{"formula": "V-Fe-Ni compound VFe₃Ni₄", "sg": "I4/mmm", "xc": "DFT (r2SCAN)", "modulus of rigidity (G) [GPa]": 97.0, "elastic modulus (E) [GPa]": 249, "Poisson ratio (ν)": 0.28, "theoretical density [g/cm³]": 8.34, "bulk modulus B [GPa]": 192, "universal anisotropy factor A_U": 1.6}